[mBEEF] A15 trichromium silicide, point defect Y_Cr, 1 out of 24: DOS within ~0.4 eV of EF = 0.652 states/eV per atom
[GGA-PBEsol] PdCuIn4 (I422): DOS within ~0.4 eV of EF = 0.380 states/eV per atom